DFT results

At the r2SCAN shifted to the HSE06 gap level, BaAg2CuF6 [P21/c, no. 14] shows an optical absorption edge at 1 μm⁻¹ (direct transitions only) of 3.78 eV, a calculated absorption onset relative to the band gap of 0.12 eV, an optical absorption edge at 10 μm⁻¹ (direct transitions only) of 7.07 eV, a 589 nm absorption coefficient due to k-conserving transitions of 0.00 per μm and an ideal solar cell efficiency for a 0.5 μm thick absorber with direct absorption only of 0.3 %.

At the DFT-r2SCAN level, Sc2ZrAg [P4/mmm, no. 123] shows a CIE 1976 lightness of 80, a CIELAB a* of 0.00, a CIELAB b* of 5 and a C* of 5.

At the DFT-r2SCAN level, Hf2Pd4Au3 [C2/m, no. 12] shows a plasma energy of 3.65 eV, a root mean square (RMS) electron velocity on the Fermi surface of 4.53 ×10⁵ m/s, a λ × ρ0 of 18.0 ×10⁻¹⁶ Ω m², a ħω_p,min of 3.18 eV, a Drude plasma energy (maximum over directions) of 4.03 eV and an electrical resistivity times electron mean free path (ρ·λ) for transport along the best axis of 14.7 ×10⁻¹⁶ Ω m².

According to r2SCAN+rVV10 shifted to the HSE06 gap, TlBa2DyS5 [Cmc21, no. 36] has an index of refraction for a-polarized light (589 nm) of 2.82, a refractive index at 589 nm for light polarized along b of 2.54 and an index of refraction along c at a wavelength of 589 nm of 2.80.

At the r2SCAN+rVV10 level, C8H15ClN2O [P-1, no. 2] shows a mean Bader charge on carbon atoms of 0.42 e, a mean Bader charge on hydrogen atoms of 0.08 e, a mean Bader charge on oxygen atoms of -1.14 e, a mean Bader charge on nitrogen atoms of -1.33 e and a mean Bader charge on chlorine atoms of -0.80 e.

According to DFT-HSE06, Gd2AsBr2 [P-3m1, no. 164] has a calculated bandgap of 0.00 eV.

According to r2SCAN+U, Fe2P2O7·2H2O [P21/c, no. 14] has a minimum H–O interatomic distance of 0.97 angstrom, a minimum P–O interatomic distance of 1.51 angstrom and a minimum Fe–O interatomic distance of 2.02 angstrom.

According to DFT-r2SCAN, SrAgAsO4 [Cmcm, no. 63] has a mean Bader charge on silver atoms of 0.66 e, a mean Bader charge on strontium atoms of 1.67 e, a mean Bader charge on arsenic atoms of 2.81 e and a mean Bader charge on oxygen atoms of -1.28 e.